Computed values

In2AlP2As (#156) by AM05 → electron effective mass m* 0.06 m₀
CoNi4Cu5 (P-6m2), +3% biaxial strain in the (0001) plane, other dimensions held by AM05 → DOS within ~0.2 eV of EF 1.007 states/eV per atom, spin polarisation near the Fermi level -28.18 %, largest atomic spin magnetic moment 1.663 μB
Sc2CrN2O2 (#187) by HSE06 hybrid DFT → total magnetic moment per atom 0.3 Bohr magnetons per atom
MnAg (#166), lattice parameters set to MnCu values by GGA-PBEsol → total magnetic moment per atom 0.2 Bohr magnetons per atom
NiCr3C4 (#47) by PET-OMat-S (machine-learned potential) → formation energy from the elements 0.3 eV atom⁻¹
Pb2SbNbO6 (#25) by GGA-PBEsol → DOS within ~0.2 eV of EF 0.212 states/eV per atom
BaSnF6 (R-3), +1.5% biaxial strain in the (0001) plane by r2SCAN meta-GGA → unit-cell parameter a 7.497 angstrom, unit-cell edge length c 7.352 angstrom, density 5.152 g cm⁻³, mean nearest-neighbour distance 2.089 angstrom, smallest first-neighbour distance of barium 2.827 angstrom, longest Ba bond length in the first coordination shell 2.905 angstrom; vs observed: unstrained BaSnF6 (KOsF6 type, R-3): a = 7.428, c = 7.418 Å
La4Mn3FeSi4 (#25), biaxially strained by -3% in the (001) plane by GGA-PBEsol → average volume per atom 19 A^3/atom
Cs2S3 (#36), lattice parameters set to Cs2Se3 values by PBE0@PBE → theoretical minimum direct band gap 3.263 eV
RuCoAl2 (#123), biaxially strained by -0.8% in the (001) plane by r2SCAN meta-GGA → strain perpendicular to the (001) plane 0.619 %
Na4IrO4 (#87) by r2SCAN meta-GGA → DOS within ~0.2 eV of EF 1.219 states/eV per atom, spin polarisation near the Fermi level 12.56 %, largest atomic spin magnetic moment 0.351 μB
NbReB4 (#187) by SevenNet-l3i5 (machine-learned potential) (remark: without LO-TO splitting) → ω_max(Γ) 956 cm-1
MgHgZn2O4 (#156) by GGA-PBE → min. optical phonon freq. at Γ (imag. as negative) 26.79 cm-1
AuCuO4Br2, two-dimensional structure by GGA-PBEsol → EA 5.5 eV
Co3Pd (#187) by GGA-PBEsol → unit-cell parameter a 2.568 angstrom, unit-cell edge length c 8.148 angstrom, density 10.10 g cm⁻³, mean nearest-neighbour distance 2.458 angstrom
Co2Ni2SiGe (#156) by GGA-PBE → unit-cell parameter a 3.952 angstrom, unit-cell edge length c 5.003 angstrom, density 8.242 g cm⁻³, mean nearest-neighbour distance 2.346 angstrom
In6GeS (#187), at a pressure of 1.5 GPa by MACE-MPA-0 (machine-learned potential) → average volume per atom 30 A^3/atom
Ba3HfNb2O9 (#123) by r2SCAN meta-GGA → formation energy from the elements -3.4 eV atom⁻¹
FeSi-type CrSi, +1.5% [111] uniaxial strain, lateral dimensions fixed by GGA-PBEsol → mean nearest-neighbour distance 2.296 angstrom, smallest first-neighbour distance of silicon 2.291 angstrom, longest Si bond length in the first coordination shell 2.848 angstrom
Li4AgInSn2 (R-3m) by PET-OMat-S (machine-learned potential) → min. optical phonon freq. at Γ (imag. as negative) 51.71 cm-1
CdSnO2 (P4mm) by rev-vdW-DF2 → direction-averaged hole mass mh (harmonic mean) 0.725 m₀
ordered AlP0.5Sb0.5 (#156), under uniaxial strain of -1% in the [11-20] direction by GGA-PBEsol (remark: without LO-TO splitting) → ω_max(Γ) 412 cm-1
Ba3HfSn2O9 (#123) by GGA-PBEsol → theoretical energy gap 1.6 eV
Sc2BiFeO6 (#8) by PET-OMat-S (machine-learned potential) → average volume per atom 18 A^3/atom
Cr4AlN3 (#194) by DFT-LDA → total magnetic moment per atom 0.6 Bohr magnetons per atom
rock-salt LaAs (Fm-3m), +1% uniaxial strain along [111], other dimensions held by revPBE+D3(BJ) → theoretical energy gap 0.0 eV
MgHg2SeTe2 (#156), sheared by +0.75% between the [0001] and [11-20] axes by PET-OMAD-S+D3(BJ) (machine-learned potential) → strain energy per atom 0.051 meV per atom, σ_shear 0.072 GPa
BeMgO2 (#156) by GGA-PBE → electron effective mass m* 0.42 m₀
SrTi2SnO6 (P4/mmm), at 4.5 GPa by HSE06 hybrid DFT → theoretical minimum direct band gap 2.643 eV
SbNbBi2Br2 (#187) by DFT-LDA → theoretical energy gap 0.0 eV
MnFePt3Ni3 (#115) by RPBE (remark: doubtful: it includes the strain energy of another functional's geometry) → formation energy from the elements -0.3 eV atom⁻¹
ordered Mg0.5Zn0.5O (#156) by rigid-ion Morse (force field) → structural energy difference relative to the C2/m form 95.27 meV per atom